{"formula": "CuSi2P3", "sg": "Imm2", "case": "biaxial ε∥ = -2%, (100) plane", "xc": "revPBE0", "calculated smallest direct gap [eV]": 0.866}
{"formula": "PbCd5S6", "sg": "R3", "xc": "HSE06", "calculated smallest direct gap [eV]": 2.439}